Simulation summary

r²SCAN gives a Li substitutional on Be in alpha-beryllium oxide a unpaired electrons (charge 0) of 1 and a unpaired electrons (charge -1) of 0.0.